DFT results

reaction Al(CH3CH(CH2)CH3)2* → Al(CH3CH(CH2)CH3)* + CH3CH(CH2)CH3* on Al-terminated RuAl(100) by r2SCAN+rVV10//rev-vdW-DF2 (remark: the same calculation in rev-vdW-DF2 missed its lab check) -> activation barrier from the adsorbed reactant 0.89 eV
single Mg adatom on Si(111), with one CH3 on each top Si atom by transition-state theory on r2SCAN+rVV10 (remark: this method missed its lab check on barriers; the prefactor is assumed, and may be tenfold off; only a scale, as the barrier is under 3 kT) -> rate per path of hopping in the easiest direction (25 °C) 5.5e+12 s⁻¹, rate per path of hopping in the easiest direction (100 °C) 7.1e+12 s⁻¹, rate per path of hopping in the easiest direction (250 °C) 1e+13 s⁻¹, rate per path of hopping in the easiest direction (400 °C) 1.3e+13 s⁻¹
the reaction SiBr2Cl2* → SiBr2Cl* + Cl* on Si-terminated NbSi2(10-12) by RPBE//rev-vdW-DF2 (remark: not checked against measurements) -> reaction energy (each species adsorbed separately) -0.78 eV
a 2-atom Sb cluster on α-cristobalite SiO2(101) with 4.9 single silanols per nm², unreacted with the surface by r2SCAN+rVV10 (remark: this method missed its lab check) -> energy of the heaped or upright form less the flat-lying form 0.08 eV
single H substituting for one O in amorphous In–Ga oxide of composition In:Ga = 1:2, mean over sites by hybrid DFT (HSE06) (remark: a learned potential made the glass; not checked against measurements) -> reaction energy per H of filling the vacancy from H2 gas (negative if favourable) (charge 0 when empty and +1 when filled, Fermi level at the conduction band minimum) -0.18 eV, reaction energy per H of filling the vacancy from H2 gas (negative if favourable) (charge +2 when empty and +1 when filled, Fermi level at the conduction band minimum) -0.64 eV
amorphous InGaZnO4 quenched at 270 K/ps, Zn atom (bonded to 4 O; 3.89 Å from the defect) at an O vacancy holding two H (charge 0; as two H on metals; the missing O was bonded to 1 In, 1 Ga and 2 Zn; nearest metals Ga at 1.8 Å, Zn at 2.0 Å, In at 2.2 Å, Zn at 2.3 Å and In at 3.6 Å) by DFT (r2SCAN) (remark: not checked against measurements; a learned potential made the glass; with the core hole its sign may differ) -> initial-state Zn 1s binding-energy shift (relative to its element's mean in the defect-free film) 0.26 eV, initial-state Zn 1s binding-energy shift (relative to the same atom without the defect) 0.24 eV
slab model of the cubic HfO2 (111) surface (Fm-3m, free-standing, 5 cation layers), at -1.5% biaxial strain, bare, held to its symmetry by r2SCAN+rVV10 (remark: not checked against measurements; keeps its phase only while its symmetry is held; the k-mesh can miss a band edge) -> electron affinity (from the bulk band edge, mean of both faces) 2.99 eV
t-ZrO2 (space group P42/nmc) co-doped with 12.5% La and 6.25% Ce on cation sites plus 3.12% compensating V_O per O site, stress-free, one quasi-random Zr26La4Ce2O62 cell by hybrid DFT (HSE06) (remark: not checked against measurements; the tetragonal cell is distorted, and is tetragonal only on average) -> shortest edge of the pseudocubic cell 5.177 Å, middle edge of the pseudocubic cell 5.210 Å, longest edge of the pseudocubic cell 5.232 Å
adsorbed ruthenium cluster of 6 atoms on clean MgO(100), unreacted with the surface by DFT-PBEsol (remark: the same calculation in r2SCAN+rVV10 missed its lab check; the flat form isn't level) -> energy of the heaped or upright form less the flat-lying form -2.34 eV
2H-MoS2 (P63/mmc) with Re on 12.5% of the Mo sites (2.3×10²¹ cm⁻³), bulk layered crystal, periodic array of neutral dopants, at the undoped r2SCAN+rVV10 lattice, no spin-orbit coupling by r2SCAN on r2SCAN+rVV10 geometries (remark: the same calculation in HSE06 missed its lab check) -> optical effective mass along c (undoped host with as many electrons in rigid bands) 1.11 m_e, optical effective mass perpendicular to c (undoped host with as many electrons in rigid bands) 0.712 m_e
amorphous In-Ga-Zn-O (In:Ga:Zn = 2:1:1), In atom (bonded to 6 O; 3.64 Å from the defect) at interstitial H (charge -1; as a hydroxyl; nearest metals Ga at 2.4 Å, Ga at 2.7 Å, In at 2.7 Å, Ga at 2.8 Å and Ga at 3.1 Å) by DFT (r2SCAN) (remark: not checked against measurements; a learned potential made the glass; the structure isn't a minimum in HSE06; it may ionize in a larger cell; metals trap two of the electrons, and in HSE06 such forms are almost never as stable as charge +1; without the cell's charged background, about 0.2 eV higher per unit of positive charge; with the core hole its sign may differ) -> initial-state In 1s binding-energy shift (relative to its element's mean in the defect-free film) -0.71 eV, initial-state In 1s binding-energy shift (relative to the same atom without the defect) 0.03 eV
cubic Y2O3, Zr_Y center, in its lowest form at each charge by hybrid DFT (HSE06) (remark: not checked against measurements) -> relaxation volume (charge +1, Fermi level at the valence band top) -7.3 Å³, relaxation volume (charge +1, Fermi level at the conduction band bottom) -2.7 Å³, slope of the formation energy with tensile biaxial strain in the (001) plane (charge +1, Fermi level at the valence band top, minimum over orientations) 66 meV/%, slope of the formation energy with tensile biaxial strain in the (001) plane (charge +1, Fermi level at the valence band top, maximum over orientations) 72 meV/%, slope of the formation energy with tensile strain under uniaxial stress along [110] (charge +1, Fermi level at the valence band top, minimum over orientations) 13 meV/%, slope of the formation energy with tensile strain under uniaxial stress along [110] (charge +1, Fermi level at the valence band top, maximum over orientations) 40 meV/%
gaseous InClI2, name: chlorodiiodoindium by r2SCAN-D4//ωB97X-D3(BJ) (remark: not checked against measurements) -> vertical ionization energy 9.41 eV, adiabatic ionization energy 9.37 eV, adiabatic electron affinity 2.53 eV
Ba2Mg17 (R-3m), r2SCAN structure by DFT-PBEsol -> mean Fermi velocity 4.53 ×10⁵ m/s
dissociative attachment process e + SiF(OH)3 → F + Si(OH)3⁻ in the gas phase by ωB97M-V//ωB97X-D3(BJ) (remark: not checked against measurements) -> thermochemical threshold energy at 0 K 5.62 eV
L12 LuPt3, r2SCAN structure by LAK -> mean Fermi velocity 5.43 ×10⁵ m/s
hydroxylated m-ZrO2(-111) with 4.5 × 10¹⁴ bridging OH/cm², reaction C4H12NOSi* + H* → C4H13NOSi at a full inhibitor layer of bis(dimethylamino)dimethylsilane (bound by SiMe2(NMe2)2 + H* → SiC4H12N* + C2H7N; 2.3 per nm²), 1.33 nm² cell by HSE06-D3(BJ)//r2SCAN+rVV10 (remark: r2SCAN+rVV10 missed its lab check on layers' densities and losses) -> activation barrier 0.78 eV, reaction energy (to the adsorbed products) 0.78 eV, reaction energy (to the separated products) 2.71 eV, desorption energy of the gaseous product 1.92 eV
the aqueous reaction HF + Si(OH)2(NH2)(NHSiH3) → SiH3(NH2) + SiF(OH)2(NH2), undissociated molecules at 1 mol/L in pure water, no explicit solvent by LC-ωPBE-D3(BJ)/SMD//B3LYP-D4 (remark: checked against only a few measurements; the continuum hydrates HF too weakly) -> Gibbs energy of reaction at 25 °C -72.1 kJ/mol
the gas-phase dissociative electron attachment e⁻ + InH2(OiPr) → InH(OiPr) + H⁻ by PBE0-D3(BJ)//ωB97X-D3(BJ) (remark: not checked against measurements) -> thermochemical threshold energy at 0 K 2.20 eV
amorphous Si3N4 surface terminated with 4.3 NH2 and 4.3 NH per nm², etch step (*N)2SiF2 + HF(g) → (*N)SiF3 + *NH (HF breaking the Si-N back bond; once the site has reacted with 1 HF), at the Si that starts bonded to F at 1.59, F at 1.61, N at 1.73 and N at 1.75 Å, whose 1.73 Å bond breaks, 1.16 nm² cell by rev-vdW-DF2//r2SCAN+rVV10 (remark: r2SCAN+rVV10 missed its lab check on barriers; its edge-sharing tetrahedra may be unusually reactive; one patch of a glass that a learned potential made; one site of one small amorphous model; the surface is metastable, as it has a lower form) -> activation barrier (from the adsorbed state) 1.14 eV, transition-state energy (relative to the separated reactants) 0.71 eV, reverse barrier 0.73 eV
dissociation of adsorbed AlHBr into adsorbed AlH and Br on W(110) by rev-vdW-DF2 -> Al-Br distance in the transition state (breaking bond) 2.73 Å, magnitude of the transition state's imaginary frequency (rigid slab) 59 cm-1, net Bader charge on the adsorbate in the transition state -0.11 e, zero-point correction to the forward barrier -0.02 eV
ordered Hf0.5Zr0.5O2 (No. 7), Ti_Hf center, an ordered alloy, in its lowest form at each charge by DD-r2SCAN (remark: not checked against measurements) -> relaxation volume (charge -1, Fermi level at the valence band top) -0.7 Å³, relaxation volume (charge -1, Fermi level at the conduction band bottom) -2.8 Å³
gas-phase dissociation nPrNH2 → C2H5 + CH2NH2, parent molecule: propylamine by ωB97M-V//ωB97X-D3(BJ) (remark: not checked against measurements) -> bond dissociation energy at 0 K 3.40 eV
gaseous Zr(allyl)Cl3⁻, doublet, anion of: (allyl)trichlorozirconium by ωB97X-D3(BJ) -> shortest Zr-C distance (center to ligand) 2.336 Å, longest Zr-C distance (center to ligand) 2.362 Å, shortest Zr-Cl distance (center to ligand) 2.428 Å, longest Zr-Cl distance (center to ligand) 2.460 Å, smallest Cl-Zr-Cl angle 98 degrees, largest Cl-Zr-Cl angle 110 degrees
sapphire (Al2O3), Zn_i center, charge +2, no free-carrier scattering, 1e20 defects/cm³ by r2SCAN + T-matrix and Boltzmann transport (remark: this method missed its lab check on dopants that give free carriers; the defect's scattering is probably a little low) -> lattice thermal conductivity at 300 K (perpendicular to c) 28.7 W/(m K), lattice thermal conductivity at 300 K (along c) 30.2 W/(m K)
organosilica glass (SiCOH) with Si:CH3 = 3:1 (model composition Si30C10O55H30), one Xe atom by r2SCAN+rVV10 (remark: not checked against measurements; the glass is a bond-switching model) -> solution energy at the lowest site (from the free gas, negative if bound, median over 5 cells) -0.28 eV, solution energy at the lowest site with zero-point energy (from the free gas, negative if bound, median over 5 cells) -0.27 eV
polar Pca2₁ phase of HfO2 with 6.25 cat.% Sr and compensating vacancies on 3.12% of O sites, stress-free, one quasi-random Hf30Sr2O62 cell, uniform polarization reversal with the polar and spacer layers swapping roles by r2SCAN+rVV10 (remark: the band's highest image may be no saddle) -> volume per cation site (at the transition state) 33.81 Å³, calculated band gap (at the transition state) 4.48 eV
LaCu2 (P6/mmm) by PBEsol + Boltzmann transport (remark: the same calculation in r2SCAN missed its lab check) -> electron mean free path at 295 K, as ρλ over the phonon-limited resistivity (along a) 6.38 nm, electron mean free path at 295 K, as ρλ over the phonon-limited resistivity (along c) 6.01 nm, current-weighted electron mean free path at 295 K (along a) 6.72 nm, current-weighted electron mean free path at 295 K (along c) 6.65 nm
gaseous In(OMe)2⁻, singlet, anion of: dimethoxoindium by ωB97X-D3(BJ) -> zero-point energy 2.180 eV
Al4 cluster on Rh(111), lowest form found, unreacted with the surface by DFT-PBEsol (remark: the same calculation in r2SCAN+rVV10 missed its lab check; a larger cell may hold a lower, longer shape) -> binding energy per atom against isolated adatoms (positive if bound) 0.15 eV, energy to detach one atom as an isolated adatom 0.12 eV, energy per atom relative to the bulk metal -1.09 eV, binding energy per atom against free atoms (positive if bound) 4.90 eV, energy to split into adsorbed clusters of 2 and 2 atoms 0.45 eV
single gas-phase pair of neutral Mn and Te atoms, lowest electronic state found, relative to the separate atoms by scalar-relativistic Hartree-Fock (remark: not checked against measurements) -> interaction energy (0.3 Å apart) 8226.4 eV, interaction energy (0.35 Å apart) 5561.3 eV, interaction energy (0.4 Å apart) 3904.5 eV, interaction energy (0.45 Å apart) 2828.5 eV, interaction energy (0.5 Å apart) 2058.2 eV, interaction energy (0.6 Å apart) 1109.6 eV
the gas-phase reaction Al(CH3CH(CH3)O)(N(CH3)2)2 → Al(CH3CH(CH2)O)(N(CH3)2) + HN(CH3)2 by rev-vdW-DF2//PBE0-D3(BJ) (remark: not checked against measurements) -> reaction enthalpy at 298 K 162.2 kJ/mol